Calculated properties

Calculations on trigonal Tl₃MnV₂F₉ (space group P-3m1, No. 164) with r²SCAN+U yield a net magnetic moment μ of 0.33 Bohr magnetons per atom.
Calculations on orthorhombic BaPb₂S₃ (space group Immm, No. 71) with r²SCAN+rVV10 yield a ΔH_f of -1.25 eV/atom.
With r²SCAN, we obtain for monoclinic Na₂SrHgF₈ (space group P2/m, No. 10) an absolute local spin moment on Hg including SOC of 0.51 Bohr magnetons.
With r²SCAN+rVV10, we obtain for orthorhombic GaSbS (space group Cmc2₁, No. 36) an imaginary part of the interband dielectric function at 3 eV of 4.5 and an imaginary part of the interband dielectric function at 5 eV of 7.9.
With r²SCAN, we obtain for Co12Zn2P7 (space group P-6) a Co 3d PDOS at E_F (states/eV/Co atom) of 0.52, a Zn 3d PDOS at E_F (states/eV/Zn atom) of 0.004 and a P 3p PDOS at E_F (states/eV/P atom) of 0.10.
With r²SCAN, we obtain for orthorhombic Mg₂Rh₃Sn (space group Cmmm, No. 65) a Rh 4d PDOS at E_F (states/eV/Rh atom) of 0.36, a Sn 5s PDOS at E_F (states/eV/Sn atom) of 0.024 and a Sn 5p PDOS at E_F (states/eV/Sn atom) of 0.14.
Calculations on tetragonal Ag₂PbSeS (space group I4cm, No. 108) with r²SCAN shifted to the HSE06 gap+SOC yield a long-wavelength refractive index of 3.60, a clamped-ion dielectric permittivity ε(∞) of 12.9, a refractive index at a wavelength of 589 nm of 4.09, a Δn(λ → ∞) of 0.658, a birefringence (λ = 589 nm) of 0.457 and an absorption threshold for vertical transitions at α = 1 μm⁻¹ of 0.83 eV.
Calculations on orthorhombic VMoB₃ (space group Cmcm, No. 63) with r²SCAN yield a per-atom electron population of the occupied V(3d) states of 3.9, an occupied V 3d band center relative to the Fermi level of -3.23 eV, a per-atom electron population of the occupied Mo(4d) states of 5.2, an occupied Mo 4d band center relative to the Fermi level of -3.93 eV, a per-atom electron population of the occupied B(2p) states of 2.5 and an occupied B 2p band center relative to the Fermi level of -6.01 eV.
Calculations on Rh7Bi4S4 (space group C2/m) with r²SCAN yield an intraband plasma frequency of 2.17 eV, a root-mean-square Fermi velocity of 2.53 ×10⁵ m/s, a ρ·λ of 29.0 ×10⁻¹⁶ Ω m², a min. plasma freq. of 1.89 eV, a largest intraband plasma frequency of 2.41 eV and a product of bulk resistivity and mean free path (ρ_0λ) along the optimal axis of 24.1 ×10⁻¹⁶ Ω m².
Calculations on cubic Ir₂Zn₁₁ (space group I-43m, No. 217) with r²SCAN yield an unscreened free-carrier plasma energy ħω_p of 4.02 eV, a lowest-energy plasmon of 14.74 eV, a solar energy absorption of an opaque layer of 46 %, a T_lum (film thickness 10 nm) of 19 % and an interband ε_2 averaged over 800–2500 nm of 19.
Calculations on Mg5VO6 (space group C2/m) with HSE06 yield a computed direct gap E_g^dir of 3.34 eV.
With r²SCAN, we obtain for monoclinic Ba₃InAl₂O₈ (space group C2/m, No. 12) a size of the Al NMR quadrupolar coupling C_Q of 2.57 MHz and a highest nuclear quadrupole resonance frequency of aluminum of 0.767 MHz.
Calculations on Fe5Co6Zn (space group Immm) with r²SCAN (remark: metallic, and in good metals electrons carry most of the heat) yield a B/G ratio of 1.79, a longitudinal sound velocity of 6.53 km/s, a transverse sound velocity of 3.69 km/s, an average sound velocity of 4.11 km/s, a Debye temperature T_D of 544 K and a minimal lattice thermal conductivity (k_min) of 1.5 W/m·K.
With r²SCAN, we obtain for La6ON5 (space group C2/m) a 44 component of the elastic stiffness tensor in Voigt notation of 71.3 GPa, a 55 component of the elastic stiffness tensor in Voigt notation of 71.0 GPa, a 66 component of the elastic stiffness tensor in Voigt notation of 69.9 GPa, a 15 component of the elastic stiffness tensor in Voigt notation of -1.9 GPa, a 25 component of the elastic stiffness tensor in Voigt notation of 1.9 GPa and a 35 component of the elastic stiffness tensor in Voigt notation of 0.0 GPa.
With r²SCAN, we obtain for TlS2IO8 (space group C2/m) a m_e* of 1.60 m0.
Calculations on the 99Ru Mössbauer effect in orthorhombic Y₂CrRuO₇ (space group Imma, No. 74) with r²SCAN yield a chemical isomer shift of Ru relative to ruthenium metal of 0.00 mm/s, a Ru quadrupole coupling constant of 0.50 mm/s, an EFG tensor eigenvalue V_zz for Ru of 6.48 ×10²¹ V/m² and an asymmetry parameter of the electric field gradient at Ru of 0.15.